Calculated properties

| compound | space group | functional | result |
|---|---|---|---|
| Ga₄Pd₅Ca₂ | Fmmm | r2SCAN meta-GGA | plasma energy ħω_p 3.66 eV; r.m.s. Fermi speed 4.87 ×10⁵ m/s; ρ0λ product 20.3 ×10⁻¹⁶ Ω m²; lowest Drude plasma frequency 2.83 eV; largest principal plasma frequency 4.90 eV; ρ0λ along the best axis 12.6 ×10⁻¹⁶ Ω m² |
| RuCoZrSc | F-43m | r2SCAN meta-GGA | plasma energy ħω_p 4.21 eV; r.m.s. Fermi speed 6.05 ×10⁵ m/s; ρ0λ product 17.1 ×10⁻¹⁶ Ω m² |